Relaxed structures from a DFT study of a recoiling N atom in BN; hexagonal BN structure, bonded to 3 B, 192-atom cell at 0 K, at r2SCAN+rVV10's lattice, 63° from pointing at a bonded neighbour, on a line that passes 1.2 Å from the B atom 2.6 Å ahead

They can include metastable forms, forms that only their symmetry keeps from distorting, and reference structures, such as a clean host or a free molecule. Many lattices were held, and may come from another functional. Learned potentials proposed many of the starting structures, and made any amorphous part.

A supercell after a recoil (96 B and 96 N atoms), relaxed in r2SCAN:
192
Lattice="0 0 12.9958 7.4954 8.6549 6.4979 -7.4954 8.6549 6.4979" pbc="T T T"
B 0 1.351 1.681
N -1.228 3.508 4.948
B -3.746 4.997 4.938
B -1.239 4.978 4.941
B 1.24 4.977 4.943
B 3.747 4.997 4.941
N -2.487 5.7 4.938
N 0.001 5.699 4.939
N 2.488 5.7 4.943
B 0 2.784 4.956
N 1.229 3.507 4.95
N -3.75 4.964 8.136
N 3.751 4.964 8.136
B 2.502 5.684 8.15
N -5 7.123 8.141
N 5 7.124 8.139
B -6.249 7.843 8.146
B 6.249 7.843 8.145
B 0 1.366 8.235
N 0 2.804 8.188
B -1.253 3.525 8.176
B 1.253 3.525 8.175
N -1.25 4.963 8.155
N 1.25 4.963 8.155
B -2.501 5.684 8.151
B 0 5.684 8.16
N -2.5 7.123 8.157
N 0 7.123 8.163
N 2.501 7.123 8.155
B -3.751 7.843 8.158
B -1.251 7.845 8.169
B 1.251 7.845 8.168
B 3.752 7.843 8.156
N -6.248 9.287 8.171
N -3.752 9.283 8.178
N -1.252 9.283 8.185
N 1.251 9.283 8.185
N 3.751 9.284 8.176
N 6.247 9.287 8.169
B -4.998 10.006 8.184
B -2.502 10.004 8.198
B 0 10.009 8.194
B 2.501 10.004 8.197
B 4.998 10.006 8.183
N 0 1.396 11.44
B 0 2.841 11.447
N -1.252 3.561 11.445
N 1.252 3.561 11.442
B -3.763 5.012 11.41
B -1.254 5.004 11.442
B 1.253 5.005 11.439
B 3.763 5.013 11.402
N -2.505 5.726 11.435
N 0 5.724 11.441
N 2.504 5.727 11.429
B -5.013 7.184 11.435
B -2.502 7.167 11.43
B 0 7.166 11.439
B 2.502 7.167 11.426
B 5.014 7.184 11.428
N -3.755 7.893 11.423
N -1.251 7.887 11.438
N 1.252 7.888 11.436
N 3.755 7.894 11.419
B -3.752 9.325 11.435
B -1.251 9.328 11.438
B 1.251 9.329 11.437
B 3.752 9.326 11.433
N -2.506 10.05 11.442
N 0 10.049 11.438
N -5.021 10.057 11.432
N 2.506 10.05 11.441
N 5.021 10.058 11.43
B -4.989 11.489 11.438
B -2.496 11.49 11.436
B 0 11.492 11.434
B 2.497 11.491 11.436
B 4.99 11.489 11.436
N -3.752 12.208 11.44
N -1.251 12.211 11.434
N 1.251 12.211 11.435
N 3.753 12.208 11.438
B -1.249 13.654 11.421
B 1.249 13.655 11.421
N -2.502 14.373 11.435
N 0 14.376 11.424
N 2.503 14.373 11.432
N -6.264 7.931 11.506
N 6.265 7.932 11.5
B -6.233 9.312 11.462
B 6.233 9.313 11.459
B 0 10.011 14.643
N -2.497 11.454 14.633
N 0 11.452 14.617
N 2.496 11.454 14.634
B -3.741 12.18 14.645
B -1.248 12.176 14.62
B 1.247 12.175 14.62
B 3.741 12.179 14.646
N -1.249 13.616 14.609
N 1.249 13.616 14.608
B -2.494 14.338 14.627
B 0 14.338 14.623
B 2.494 14.338 14.628
N 0 15.78 14.616
N -0.001 2.795 14.703
B -1.25 3.516 14.702
B 1.249 3.516 14.703
N -3.744 4.957 14.734
N -1.249 4.959 14.708
N 1.247 4.959 14.71
N 3.742 4.957 14.74
B -2.5 5.679 14.71
B -0.001 5.681 14.699
B 2.498 5.678 14.717
N -4.993 7.126 14.716
N -2.497 7.124 14.695
N -0.001 7.124 14.688
N 2.495 7.123 14.705
N 4.992 7.126 14.728
B -3.745 7.844 14.699
B -1.249 7.845 14.68
B 1.248 7.845 14.684
B 3.744 7.844 14.711
B -6.208 7.881 14.727
B 6.207 7.882 14.734
N -6.234 9.313 14.743
N -3.744 9.291 14.68
N -1.248 9.288 14.656
N 1.247 9.288 14.658
N 3.743 9.291 14.692
N 6.234 9.313 14.749
B -4.983 10.025 14.699
B -2.495 10.012 14.656
B 2.494 10.012 14.661
B 4.983 10.025 14.707
N -4.992 11.462 14.665
N 4.992 11.462 14.668
N 0 14.364 17.666
B 0 11.488 17.805
N -1.25 12.207 17.785
N 1.25 12.207 17.787
B -1.233 13.659 17.766
B 1.233 13.658 17.77
B -4.995 7.161 17.925
B -2.493 7.152 17.928
B 0 7.153 17.925
B 2.494 7.152 17.933
B 4.995 7.161 17.93
N -6.244 7.885 17.915
N -3.742 7.877 17.93
N -1.247 7.873 17.917
N 1.247 7.872 17.921
N 3.743 7.877 17.936
N 6.244 7.886 17.918
B -6.243 9.33 17.932
B -3.743 9.324 17.924
B -1.248 9.321 17.891
B 1.248 9.321 17.894
B 3.743 9.324 17.93
B 6.244 9.33 17.935
N -4.993 10.05 17.932
N -2.496 10.044 17.896
N 0 10.04 17.86
N 2.496 10.044 17.901
N 4.993 10.05 17.938
B -4.99 11.497 17.927
B -2.493 11.491 17.862
B 2.492 11.491 17.867
B 4.99 11.497 17.932
N -3.741 12.219 17.896
N 3.741 12.219 17.903
N -2.485 14.394 17.872
N 2.485 14.393 17.879
B 0 15.738 18.332
N -0.008 15.191 19.747
B -0.002 14.288 20.876
N -5.001 11.448 21.206
N -2.508 11.44 21.232
N -0.001 11.441 21.21
N 2.506 11.44 21.232
N 5 11.448 21.205
B -3.749 12.169 21.222
B -1.256 12.167 21.233
B 1.255 12.168 21.23
B 3.748 12.169 21.22
N -1.268 13.588 21.231
N 1.267 13.588 21.223
B -2.489 14.32 21.226
B 2.488 14.319 21.218
N -0.001 15.86 21.17
B 0 15.817 24.42
